Calculated properties

Compound; Case; Functional; Remark; Result
bare (-111) surface of monoclinic ZrO2; "O atom (bonded to 2 H, and to Zr of the surface; donating an H bond to O) of intact adsorbed H2O, coverage 0.75 per nm²"; r²SCAN ΔSCF on r²SCAN+rVV10 geometries; "its lab check passed, but had no case like this; at best metastable, as a reacted form is lower"; "binding energy E_b of the oxygen 1s level with respect to the vacuum level of the surface without adsorbates (calibrated to one measured line) 538.20 eV; O 1s relative binding energy (substrate line set to zero) 3.05 eV; initial-state contribution to the O 1s core-level shift relative to the substrate peak 1.21 eV; relaxation contribution to the O 1s chemical shift with respect to the substrate peak 1.84 eV"
bare Al(111) surface; O atom (bonded to C and Si, and to Al of the surface) of intact adsorbed Si(OEt)4, coverage 0.91 per nm²; RPBE ΔSCF on r²SCAN+rVV10 geometries; its lab check passed, but had no case like this; O 1s binding energy (referenced to the Fermi level, calibrated to one measured line) 533.46 eV
α-cristobalite SiO2(101) with 4.9 single silanols per nm²; "surface O atom (bonded to Si, and to Si of the adsorbate; 0.1 Å below the adsorbate-free surface's top heavy atom; one of 2 alike) beside the adsorbed product of the step O-H* + O-SiCl3* → (O)2SiCl2* + HCl (earlier: SiCl4 binds at O-H and loses Cl as HCl), coverage 0.61 per nm²"; HSE06 ΔSCF on r²SCAN+rVV10 geometries; "its lab check passed, but had no case like this; the product may have lower forms"; "binding energy E_b of the oxygen 1s level with respect to the vacuum level of the surface without adsorbates (calibrated to one measured line) 538.55 eV; O 1s relative binding energy (substrate line set to zero) 0.60 eV"
(0001) face of hexagonal-phase La2O3 after hydroxylation, with OH at an areal density of 10.0 nm⁻²; "surface O atom (bonded to 2 La, and to C of the adsorbate; accepting an H bond from O; level with the adsorbate-free surface's top heavy atom) beside intact adsorbed hexafluoroacetylacetone (enol), coverage 0.83 per nm²"; r²SCAN ΔSCF on r²SCAN+rVV10 geometries; "its lab check passed, but had no case like this; one of several forms of this termination; the surface is metastable, as it has a lower form; a bond of the surface opens; a little less sure, as it converged slowly"; binding energy E_b of the oxygen 1s level with respect to the vacuum level of the surface without adsorbates (calibrated to one measured line) 534.54 eV
surface-fluorinated (-111)-oriented monoclinic HfO2 (fluorine areal density 18.3 nm⁻²); "surface O atom (bonded to 3 Hf; 3.1 Å below the adsorbate-free surface's top heavy atom) beside intact adsorbed Si(OEt)4, coverage 0.76 per nm²"; PBEsol ΔSCF on r²SCAN+rVV10 geometries; "its lab check passed, but had no case like this; the surface is metastable, as it has a lower form; a bond of the surface opens"; "binding energy E_b of the oxygen 1s level with respect to the vacuum level of the surface without adsorbates (calibrated to one measured line) 537.77 eV; O 1s relative binding energy (substrate line set to zero) -0.06 eV"
clean β-Ga2O3(010) slab; "surface O atom (bonded to Ga, and to Mo of the adsorbate; 0.2 Å above the adsorbate-free surface's top heavy atom) beside intact adsorbed MoO2Cl2, coverage 0.73 per nm²"; PBEsol ΔSCF on r²SCAN+rVV10 geometries; "its lab check passed, but had no case like this; the surface is metastable, as it has a lower form; at best metastable, as a reacted form is lower"; "binding energy E_b of the oxygen 1s level with respect to the vacuum level of the surface without adsorbates (calibrated to one measured line) 537.22 eV; O 1s relative binding energy (substrate line set to zero) 0.80 eV"
hydroxylated ZnO(10-10) surface of wurtzite with 3.0 terminal OH, 3.0 bridging OH and 3.0 H2O molecules per nm²; "surface O atom (bonded to Zn, and to Si of the adsorbate; accepting an H bond from O; level with the adsorbate-free surface's top heavy atom) beside the adsorbed product of the step O-H* + SiCl4 → O-SiCl3* + HCl, coverage 0.75 per nm²"; r²SCAN ΔSCF on r²SCAN+rVV10 geometries; "its lab check passed, but had no case like this; the product may have lower forms"; "binding energy E_b of the oxygen 1s level with respect to the vacuum level of the surface without adsorbates (calibrated to one measured line) 535.76 eV; O 1s relative binding energy (substrate line set to zero) 0.81 eV; initial-state contribution to the O 1s core-level shift relative to the substrate peak -0.15 eV; relaxation contribution to the O 1s chemical shift with respect to the substrate peak 0.96 eV"
hydroxylated bixbyite In2O3(111) surface with 3.4 bridging OH groups per nm²; "O atom (in C4H13N2OSn; bonded to H and Sn) of the adsorbed product of the step O-Sn(NMe2)3* + H2O → O-Sn(NMe2)2(OH)* + HNMe2 (earlier: Sn(NMe2)4 binds at O-H and loses NMe2 as HNMe2), coverage 0.56 per nm²"; r²SCAN ΔSCF on r²SCAN+rVV10 geometries; "its lab check passed, but had no case like this; the product may have lower forms"; "binding energy E_b of the oxygen 1s level with respect to the vacuum level of the surface without adsorbates (calibrated to one measured line) 535.12 eV; O 1s relative binding energy (substrate line set to zero) 1.25 eV; initial-state contribution to the O 1s core-level shift relative to the substrate peak -0.37 eV; relaxation contribution to the O 1s chemical shift with respect to the substrate peak 1.62 eV"
hydroxylated α-Al2O3(0001), with 15.3 bridging OH per nm²; "O atom (in a molecule with no bond to the surface; bonded to C and Si; one of 3 alike) of intact adsorbed (3-aminopropyl)triethoxysilane, coverage 0.73 per nm²"; PBEsol ΔSCF on r²SCAN+rVV10 geometries; its lab check passed, but had no case like this; "binding energy E_b of the oxygen 1s level with respect to the vacuum level of the surface without adsorbates (calibrated to one measured line) 537.24 eV; O 1s relative binding energy (substrate line set to zero) 2.90 eV"
bare rutile TiO2(110); "surface O atom (bonded to 2 Ti, and to Ti of the adsorbate; level with the adsorbate-free surface's top heavy atom; one of 2 alike) beside the adsorbed product of the step TiCl4 → TiCl3* + Cl*, coverage 0.87 per nm²"; HSE06 ΔSCF on r²SCAN+rVV10 geometries; "its lab check passed, but had no case like this; the product may have lower forms"; "binding energy E_b of the oxygen 1s level with respect to the vacuum level of the surface without adsorbates (calibrated to one measured line) 536.04 eV; O 1s relative binding energy (substrate line set to zero) -0.10 eV"
bare Rh(111) surface; "O atom (in CO; bonded to C; one of 2 alike) of the adsorbed product of the step Co(C5H5)(CO)* → Co(C5H5)* + CO* (earlier: CoCp(CO)2 dissociates at its bond to CO), coverage 1.01 per nm²"; r²SCAN ΔSCF on r²SCAN+rVV10 geometries; "its lab check passed, but had no case like this; may be in another magnetic state; the product may have lower forms"; O 1s binding energy (referenced to the Fermi level, calibrated to one measured line) 530.40 eV
TiN(111) covered by 2/3 ML O + 1/3 ML OH, both on the N sites that continue the bulk lattice; "surface O atom (bonded to 3 Ti; accepting an H bond from N; 0.1 Å below the adsorbate-free surface's top heavy atom; one of 3 alike) beside reacted Hf(NEtMe)4 (turned into C12H35HfN4 (with H3 from the slab, on O)), coverage 0.62 per nm²"; r²SCAN ΔSCF on r²SCAN+rVV10 geometries; "its lab check passed, but had no case like this; an idealized termination; other products may be lower; the hole is probably overscreened in this small cell"; O 1s binding energy (referenced to the Fermi level, calibrated to one measured line) 530.45 eV